formula	space group	case	functional	result
SnSiGe4N8	C2/m	-	PET-OMAD-S (machine-learned potential)	cell volume per atom 10 Å³ per atom
Al2S3	R-3c	neutral Al interstitial, supercell size: 30 atoms	PBEsol	largest host-atom relaxation distance 0.382 angstrom